DFT results

With DFT-PBEsol, we obtain for a (10-10) slab of TiTaAl (~8 Å thick, outermost Al replaced by Cd) a computed band gap of 0.00 eV.
With B1WC, we obtain for monoclinic HgCN2 (C2/m) a computed band gap of 1.74 eV.
Calculations on tetragonal Zr4CuGa (P4/mcc) with HSEsol yield a computed band gap of 0.00 eV.
With BLYP, we obtain for rhombohedral Ru2CoNi2Al3 (R3m) a computed band gap of 0.00 eV.
Calculations on hexagonal Pd3Cu(0001) surface (P6_3/mmc) (6.7 Å slab) with hybrid DFT (HSE06) yield a computed band gap of 0.00 eV.
With HSE12, we obtain for the (001) surface of LaPb (I41/amd) (22.1 Å film) a computed band gap of 0.00 eV.
With PBEsol+DMFT, we obtain for tetragonal CrTiZrN3(110) surface (I4mm) (8.7 Å slab) a computed band gap of 0.00 eV.
With DFT-PBEsol, we obtain for hexagonal URhIn(10-10) surface (P-62m) (6.2 Å slab) a computed band gap of 0.00 eV.
Calculations on rhombohedral CsClF6(11-20) surface (R-3) (15.8 Å slab) with HSEsol yield a computed band gap of 4.43 eV.
With hybrid DFT (HSE06), we obtain for orthorhombic Ca2Ga2O5 (Ima2) a computed band gap of 3.97 eV.
Calculations on Mg3HfTi2N6 (C2/m) with hybrid DFT (HSE06) yield a computed band gap of 1.54 eV.
Calculations on IrGaAl4 (I41/amd) with rev-vdW-DF2 yield a computed band gap of 0.00 eV.
Calculations on trigonal Co5Pd3 (P3m1) with hybrid DFT (HSE06) yield a computed band gap of 0.00 eV.
Calculations on tetragonal La2H5(110) surface (I4_1/amd) (3.9 Å slab) with hybrid DFT (HSE06) yield a computed band gap of 0.00 eV.
With DFT (r2SCAN), we obtain for monoclinic Ca4Mg2CoRh3 (C2) a computed band gap of 0.00 eV.
Calculations on the (110) surface of TaRuCoGa (F-43m) (8.5 Å film) with hybrid DFT (HSE06) yield a computed band gap of 0.00 eV.
With hybrid DFT (HSE06), we obtain for trigonal PbSn2S3(11-20) surface (P-3m1) (6.1 Å slab) a computed band gap of 0.00 eV.
With optB88-vdW, we obtain for the (0001) surface of Ta4Mo3 (R-3m) (13.1 Å film) a computed band gap of 0.00 eV.
Calculations on orthorhombic CaY2Se4 (Imma) with r2SCAN+rVV10 yield a computed band gap of 1.41 eV.
With DFT-PBEsol, we obtain for orthorhombic Sc4SnBi (Imma) a computed band gap of 0.00 eV.
With DFT-PBEsol, we obtain for CoNi4Al3 (Cmmm) a computed band gap of 0.00 eV.
With DFT-PBEsol, we obtain for cubic ordered W0.5Mo0.5 (Fd-3m) a computed band gap of 0.00 eV.
Calculations on cubic WAl (Fd-3m) with HSE03 yield a computed band gap of 0.00 eV.
With DFT (r2SCAN), we obtain for cubic Sc2RuCo(110) surface (Fm-3m) (4.4 Å slab) a computed band gap of 0.00 eV.
Calculations on a (11-20) film of PdAuSnSb (about 8 Å thick, with Pb for the outermost Sn) with DFT (r2SCAN) yield a computed band gap of 0.00 eV.
With hybrid DFT (HSE06), we obtain for rhombohedral Ta6Zn7 (R-3m) a computed band gap of 0.00 eV.
Calculations on tetragonal YAlSi(110) surface (I4_1md) (7.2 Å slab) with hybrid DFT (HSE06) yield a computed band gap of 0.00 eV.
With TASK, we obtain for orthorhombic MgZn2S3(100) surface (Cmc2_1) (17.4 Å slab) a computed band gap of 4.66 eV.
With hybrid DFT (HSE06), we obtain for the (11-20) surface of Zr3NbAl2C2 (P3m1) (4.8 Å film) a computed band gap of 0.00 eV.
With MS-B86bl, we obtain for TaAs (Cmcm) a computed band gap of 0.00 eV.
Calculations on the (001) surface of InGaAl2O6 (C2/c) (5.2 Å film) with DFT (r2SCAN) yield a computed band gap of 1.97 eV.
Calculations on the (010) surface of Cs2Tl3Cl5 (C2/m) (4.6 Å film) with optB88-vdW yield a computed band gap of 3.83 eV.